Ti₃AlC(001)/amorphous HfO₂/Ti₃AlC(001), O vacancy (1.8 Å into the amorphous HfO2 from the electrode's outer plane; nearest its centre are Al at 1.7 Å, Hf at 2.1 Å and Hf at 2.2 Å) in a stack by PBEsol on r²SCAN geometries (remark: atoms' shifts narrowly missed their lab check; one small model of the interface; the stack's own moments are left out) → initial-state Hf 4f binding-energy shift caused by the defect (one atom 3.5 Å from the defect's centre) -0.07 eV, initial-state O 1s binding-energy shift caused by the defect (one atom 3.6 Å from the defect's centre) -0.03 eV, initial-state Ti 2p binding-energy shift caused by the defect (one atom 3.7 Å from the defect's centre) 0.04 eV, initial-state Hf 4f binding-energy shift caused by the defect (one atom 3.8 Å from the defect's centre) 0.04 eV, initial-state O 1s binding-energy shift caused by the defect (one atom 3.9 Å from the defect's centre) 0.03 eV
freestanding (100)-oriented monoclinic HfO₂ (P21/c) thin film with a thickness of 6 cation layers, with 2 × (O replaced by NH) on each face per 27 Å² cell by one-shot HSE06 on r²SCAN+rVV10 orbitals and geometries (remark: not checked against measurements; sensitive to the arrangement of H; the k-mesh can miss a band edge) → electron affinity (from the bulk band edge, mean of both faces) 1.14 eV
Si [Fd-3m], cleavage through a sheet of interstitial H in the (111) plane, 1.95 H per nm² or 1 per 4 primitive cells of the plane, neutral cell, cut between atomic planes 2.36 Å apart by HSE06 on r²SCAN geometries (remark: not checked against measurements; may depend on the slab's thickness; less certain, as the guest may lift the face's reconstruction) → change in the relaxed work of separation per H atom (its segregation energy from the crystal to the new surface, negative if it embrittles) -2.60 eV, relative change in the relaxed work of separation (from the pure crystal's) -26.5 %, relaxed work of separation (both faces together) 2.25 J/m²
t-phase ZrO₂ (space group P42/nmc) with 3.12 cation% Sr and 3.12 cation% Mo, stress-free, one quasi-random Zr30SrMoO64 cell by r²SCAN+rVV10 → mean Bader charge of Sr 1.59 e, mean Bader charge of Zr 2.70 e, mean Bader charge of Mo 2.80 e, mean Bader charge of O -1.33 e
the gas-phase reaction Mo(CO)5 + SiH3NHSiH3 → MoH(N(SiH3)2)(CO)5, second reactant: a molecular model of an imide bridge; surface modeled: silicon nitride by transition-state theory with Eckart tunneling on PW6B95-D3(BJ)//ωB97X-D3(BJ) (remark: not checked against measurements) → log10 of the rate constant in cm³ molecule⁻¹ s⁻¹ (100 °C, high-pressure limit) -27.9, log10 of the rate constant in cm³ molecule⁻¹ s⁻¹ (200 °C, high-pressure limit) -25.3, log10 of the rate constant in cm³ molecule⁻¹ s⁻¹ (300 °C, high-pressure limit) -23.5, log10 of the rate constant in cm³ molecule⁻¹ s⁻¹ (400 °C, high-pressure limit) -22.3
Ta-doped Ir(111) (one substitutional Ta in the topmost layer) by rev-vdW-DF2 → height of Ta above the clean surface's top atoms 0.07 Å, displacement of Ta from the lattice site 0.07 Å, distance from Ta to the nearest Ir 2.71 Å, Bader charge of Ta 1.47 e, largest displacement of a host atom 0.04 Å
amorphous InGaZnO_x (In/Ga/Zn molar ratio 1/1/2), In atom (bonded to 6 O; 2.77 Å from the defect) at interstitial H (charge -1; as a hydroxyl; nearest metals Zn at 2.4 Å, Zn at 2.5 Å, Zn at 2.6 Å, In at 2.8 Å and Zn at 3.1 Å) by r2SCAN meta-GGA (remark: not checked against measurements; a learned potential made the glass; it may ionize in a larger cell; metals trap two of the electrons, and in HSE06 such forms are almost never as stable as charge +1; without the cell's charged background, about 0.2 eV higher per unit of positive charge; with the core hole its sign may differ) → initial-state In 1s binding-energy shift (relative to its element's mean in the defect-free film) -0.31 eV, initial-state In 1s binding-energy shift (relative to the same atom without the defect) -0.04 eV
amorphous In-Ga oxide (In:Ga = 1:1), O atom (bonded to 2 In and 1 Ga at 1.95 to 2.16 Å), defect-free, quenched sample 4 by r2SCAN meta-GGA (remark: such values missed their lab check; a learned potential made the glass) → quadrupole coupling C_Q of ¹⁷O 4.79 MHz, field-gradient asymmetry η 0.30
amorphous-phase InGaZnO₄, Zn atom (neighbours O at 1.92, 1.92, 2.09 and 2.32 Å; nearest metal Zn at 2.83 Å; 2.21 Å from the defect) at an O vacancy (charge +1; the missing O was bonded to 1 In, 1 Ga and 2 Zn; nearest metals Ga at 1.9 Å, Zn at 2.2 Å, Zn at 2.3 Å, In at 2.4 Å and Zn at 3.3 Å) by LAK on r²SCAN geometries (remark: a learned potential made the glass; it may ionize in a larger cell; this form is never the stable one in HSE06) → net s spin on the atom (in its PAW sphere) 0.005 electrons, net p spin on the atom (in its PAW sphere) 0.011 electrons, net d spin on the atom (in its PAW sphere) 0.016 electrons
perovskite BaTiO3 with 2 La for Ba and 1 Ba vacancy in 8 formula units, lowest arrangement found, stress-free, space group Cm, pseudocubic axes a ≤ b ≤ c by r²SCAN+rVV10 (remark: not checked against measurements; functionals disagree on how polar it is; includes local shifts around the defects) → mean polar displacement of Ti along a 0.056 Å, mean polar displacement of Ti along b 0.076 Å, mean polar displacement of Ti along c 0.076 Å
[Ag(HSO₄)(H₂O)₃](aq), roughly tetrahedral, singlet, ligand bound by 1 sulfuryl O, protonated at sulfuryl O; ligand, in any protonation state: sulfate by ωB97M-V/SMD//B3LYP-D4 with no outer waters → intrinsic atomic orbital charge on Ag 0.77 e, intrinsic atomic orbital charge on the hydrogen sulfate ligand -0.98 e, mean intrinsic atomic orbital charge per water ligand 0.07 e, intrinsic atomic orbital charge on the most positive H 0.433 e
Ru [P6₃/mmc], substitutional silicon by r2SCAN meta-GGA (remark: not checked against measurements) → solution energy (against bulk Si) -0.54 eV
gas-phase ion-pair formation e⁻ + GeCl3(NEt2) → GeCl2(NEt2)⁺ + Cl⁻ + e⁻ by B2GP-PLYP-D3(BJ)//ωB97X-D3(BJ) (remark: not checked against measurements) → thermochemical threshold energy at 0 K 7.37 eV
gas-phase dissociative attachment (e + SnH(NH₂) → NH₂ + SnH⁻) by PBE0-D3(BJ)//ωB97X-D3(BJ) (remark: not checked against measurements) → thermochemical threshold energy at 0 K 1.90 eV
dissociative electron ionisation of an isolated RuO₂I₂ molecule giving neutral RuOI₂, O⁺ and 2 outgoing electrons by ωB97M-V//ωB97X-D3(BJ) (remark: not checked against measurements; a ground state's spin is unsure) → thermochemical threshold energy at 0 K 17.60 eV
freestanding (-111)-oriented monoclinic ZrO₂ (P21/c) thin film with a thickness of 6 cation layers, bare, doped with 1 Ti for Zr per 44 Å² cell, dopants in the middle layers by PBEsol on r²SCAN+rVV10 geometries (remark: not checked against measurements) → solution energy (taking up rutile TiO2 and giving off monoclinic ZrO2) 0.349 eV per Ti, magnitude of the change on doping in the vacuum-level step 0.08 eV
charge-compensated Al-doped tetragonal ZrO₂ (P42/nmc) with Al on 6.25% of cation sites and vacancies on 1.56% of O sites, stress-free, one quasi-random Zr30Al2O63 cell by r2SCAN meta-GGA (remark: the same calculation in r2SCAN+rVV10 missed its lab check) → energy relative to the polar Pca21 phase 1.7 meV per formula unit
HfSiO4 [I41/amd], N on O's site next to interstitial H, charge +1, spin 1/2, about C1 symmetry, nucleus: O with 1 Si at 1.64 Å and 2 Hf at 2.14 to 2.29 Å, 2.64 Å from the atom with the most spin by HSE06 hybrid DFT (remark: this charge is never the stable one) → net p spin on the atom (in its PAW sphere) 0.021 electrons
gaseous SiH2(N(CH3)2)(OCHO) by ωB97X-D3(BJ) → dipole moment 1.55 D
AlMo₃ [Pm-3n], fluorine at an interstitial site, most stable site, F taken from HF with release of H2 by RPBE on rescaled r²SCAN geometries (remark: not checked against measurements) → solution energy (without zero-point energy) 4.30 eV, solution energy (with zero-point energy from r2SCAN) 4.28 eV
the gas-phase reaction GeH3(NHMe) → GeH2 + MeNH2 by transition-state theory on PBE0-D3(BJ) (remark: not checked against measurements) → log10 of the high-pressure rate constant in s⁻¹ (200 °C) -10.8, log10 of the high-pressure rate constant in s⁻¹ (300 °C) -6.6, log10 of the high-pressure rate constant in s⁻¹ (400 °C) -3.7
rutile TiO₂ codoped with 1 Be_Ti and 2 F_O per 8 f.u., lowest arrangement found, stress-free, space group Cm by r²SCAN+rVV10 (remark: not checked against measurements) → mean bond length of Ti 1.943 Å, shortest bond of Ti 1.819 Å, effective coordination number of Ti 5.8, largest displacement of Ti from its ideal site 0.12 Å, mean bond length of Be 1.567 Å, shortest bond of Be 1.539 Å
the reaction CHCO* → CH* + CO* on Pt(111) by optB88-vdW//rev-vdW-DF2 (remark: not checked against measurements) → reaction energy (each species adsorbed separately) -0.95 eV
beta-N₄Si₃, carbon atom occupying a silicon lattice site paired with a nitrogen vacancy defect, charge 0, Cs symmetry by r2SCAN meta-GGA → mean distance from C to 3 N neighbours (for the defect's C) 1.466 Å, net spin moment 1 μB
Ru₃(CO)₁₂ in solid form, molecular crystal, space group P21/c, 4 formula units per primitive cell by rev-vdW-DF2 → density 2.545 g/cm³, lattice constant along the unique axis 14.691 Å, lowest optical phonon wavenumber at Γ 22 cm-1
polar orthorhombic (Pca21) Hf0.5Zr0.5O2 with Gd on 6.25% of the cation sites and compensating vacancies on 1.56% of the O sites, (111) film at +3% biaxial strain, one quasi-random Hf15Zr15Gd2O63 cell, single domain, axis 1 the long one and 3 along the polarization as counted from fluorite by DFT-LDA (remark: not checked against measurements) → elastic constant C44 73 GPa, elastic constant C55 44 GPa, elastic constant C66 79 GPa
missing O atom with H added, near the boundary of amorphous HfO₂ on amorphous In₂O₃, 6.5 Å into the amorphous In2O3 from interface 1 by HISS (remark: one site in one model; a lower structure may be missing; the passivant doesn't stay bonded at the defect; a nearby site is lower; a lower state of another sort isn't counted; its depth differs with its charge; not checked against measurements) → passivation reaction energy (negative if exothermic) exchanging atoms with H2 molecules (Fermi level at mid-gap of amorphous In2O3) -2.71 eV
polar orthorhombic (Pca21) Hf0.5Zr0.5O2 with Y on 6.25% of the cation sites and compensating vacancies on 1.56% of the O sites, (111) film at +1% biaxial strain, one quasi-random Hf15Zr15Y2O63 cell, single domain, axis 1 the long one and 3 along the polarization as counted from fluorite by DFT (PBEsol) (remark: not checked against measurements) → piezoelectric constant d33,f of a clamped film (along its normal) -0.94 pm/V
the gas-phase dissociation Ru(CO)4(PMe3)⁺ → Ru(CO)3(PMe3)⁺ + CO by ωB97M-V//ωB97X-D3(BJ) (remark: not checked against measurements; far from the other functionals) → dissociation energy at 0 K 1.12 eV
a Si dangling bond (backed by two O and one Si) with P in place of the Si near the interface of SiO2 on Si0.75Ge0.25(110) strained to Si, 1.4 Å into the amorphous SiO2 from interface 1 by r2SCAN meta-GGA (remark: one site in one model; shallow levels aren't counted) → stable charge across the gap of Si0.75Ge0.25 0.00 e
FeCl(CO)₄(g) dissociating to FeCl(CO)₃(g) and CO(g) by B2GP-PLYP-D3(BJ)//ωB97X-D3(BJ) (remark: not checked against measurements; a ground state's spin is unsure) → bond dissociation energy at 0 K 1.25 eV
4H-CSi [P6₃mc], chlorine atom occupying a carbon lattice site paired with hydrogen at an interstitial site, 4H polytype, charge 0, Cs symmetry, local vibrational mode: the highest of 3, mainly a stretch of Si-H by r2SCAN meta-GGA → anharmonic fundamental wavenumber (along this mode alone) 2185 cm-1, anharmonic first-overtone wavenumber 4321 cm-1, anharmonic fundamental wavenumber (with D in place of H) 1575 cm-1, anharmonic H/D wavenumber ratio 1.388, anharmonic change of the wavenumber (from the harmonic one) -2.3 %